| Formula | Space group | Theory | Rigidity modulus [GPa] | Young's modulus [GPa] |
|---|---|---|---|---|
| tetragonal BaCuSn<sub>3</sub> | No. 107 | DFT-r2SCAN | 24.8 | 64.3 |
| Sr2TcO4 | I4/mmm | r2SCAN+rVV10 | 79 | 201 |
| orthorhombic YFeSi<sub>2</sub> | No. 63 | DFT-r2SCAN | 66 | 167 |
| orthorhombic Sm<sub>2</sub>Se<sub>2</sub>S | No. 62 | r2SCAN+rVV10 | 43 | 109 |
| orthorhombic LaCo<sub>5</sub>P<sub>3</sub> | No. 63 | DFT-r2SCAN | 95 | 241 |
| triclinic Li<sub>3</sub>Ni<sub>5</sub>O<sub>10</sub> | No. 1 | r2SCAN+U | 62 | 157 |
| monoclinic Mn<sub>3</sub>Ga<sub>2</sub>O<sub>8</sub> | No. 12 | r2SCAN+U+rVV10 | 71 | 188 |
| cubic BiPtSe | No. 198 | DFT-r2SCAN | 36 | 97 |
| MgHgSeS | R3m | DFT-r2SCAN | 16 | 44 |
| HoVO4 | I41/a | DFT-r2SCAN | 67 | 177 |
| ZrTiAs2 | P63mc | DFT-r2SCAN | 75 | 188 |
| orthorhombic CaPt<sub>3</sub>O<sub>6</sub> | No. 65 | DFT-r2SCAN | 73 | 195 |
| monoclinic Zr<sub>8</sub>O<sub>2</sub>N<sub>3</sub> | No. 12 | DFT-r2SCAN | 63 | 169 |
| monoclinic CaLaFeTiO<sub>6</sub> | No. 7 | DFT-r2SCAN | 91 | 235 |
| monoclinic Zn<sub>3</sub>P<sub>2</sub>S<sub>8</sub> | No. 5 | DFT-r2SCAN | 12 | 31 |
| orthorhombic C<sub>4</sub>O<sub>2</sub>N<sub>10</sub> | No. 19 | r2SCAN+rVV10 | 7 | 19 |
| Cu16Zn8CoSn7Se24S8 | P1 | DFT-r2SCAN | 27 | 71 |
| Li5Ca2Zn12 | R-3m | r2SCAN+rVV10 | 34 | 85 |
| hexagonal Zr<sub>4</sub>GaC<sub>3</sub> | No. 194 | DFT-PBEsol | 123 | 297 |
| Tl2MnGeTe4 | I-42m | r2SCAN+rVV10 | 14 | 36 |
| cubic Sr<sub>8</sub>Al<sub>7</sub> | No. 198 | DFT-r2SCAN | 20 | 49 |
| trigonal ThCu<sub>2</sub>P<sub>2</sub> | No. 164 | DFT-r2SCAN | 43 | 114 |
| Ca35WN12Te18 | P1 | r2SCAN+rVV10 | 33 | 81 |
| Hf5ZrOs4 | P4/mmm | DFT-r2SCAN | 104 | 262 |